Cu3AgHg2Sn2S4Se4 (P1) was studied in LC-ωPBE (remark: doubtful: it includes the strain energy of another functional's geometry), where its mixing enthalpy with respect to P1 Cu2HgSnS2Se2 and P1 Ag2HgSnS2Se2 equals 11.49 meV/atom.